First-principles data

When triclinic Li2HgSiSSe3 [P1] (P1-ordered, unlike-pair fraction 67%) is calculated with PET-OMat-S (machine-learned potential), the average volume per atom is 24.1 A^3/atom.

When Mg4ZnSe2Te3 [Cm] is calculated with r²SCAN, the electron effective mass m* is 0.21 mₑ.